Simulation summary

compound	space group	system	theory	remark	result
SiC	P63mc	Se on Si's site at the quadruple Shockley stacking fault (4,4) on (0001), 4H polytype, Zhdanov numbers counted towards the Si face, charge 0, relative to its cubic site in the bulk	HSE06 on r2SCAN geometries (VASP)	not checked against measurements; a lower structure may be missing	site energy (0.9 Å from the fault's middle towards the anion face, in hexagonal stacking) 0.208 eV; site energy (1.6 Å from the fault's middle towards the cation face, in cubic stacking) -0.039 eV
gallium monoarsenide (GaAs)	F-43m, No. 216	Si substituting for Ga at the (111) coherent twin boundary, rotation twin, q = +1, ΔE = E(defect at twin) − E(defect in bulk on the polar fault's lower-energy side)	r2SCAN (VASP)	not checked against measurements; uncertain by about 0.005 eV from the potential step across the fault	site energy (1.2 Å from the fault's middle towards the anion face, in hexagonal stacking) 0.004 eV; site energy (2.0 Å from the fault's middle towards the cation face, in cubic stacking) -0.017 eV; site energy (4.5 Å from the fault's middle towards the anion face, in cubic stacking) 0.000 eV; site energy (5.3 Å from the fault's middle towards the cation face, in cubic stacking) -0.002 eV
germanium (Ge)	Fd-3m, No. 227	palladium interstitial at a coherent twin boundary (CTB) lying on (111), charge state 0, relative to its most stable bulk site	r2SCAN (VASP)	not checked against measurements; the reference site may not be converged	site energy (0.0 Å from the fault's middle, beside 6 Ge, the lower of its 2 distinct values) -0.043 eV; site energy (0.0 Å from the fault's middle, beside 6 Ge, the higher of its 2 distinct values) 0.070 eV; site energy (1.4 Å from the fault's middle, beside 6 Ge) -0.107 eV; site energy (3.2 Å from the fault's middle, beside 6 Ge) -0.010 eV; site energy (6.4 Å from the fault's middle, beside 6 Ge) 0.004 eV; site energy (8.2 Å from the fault's middle, beside 6 Ge) 0.021 eV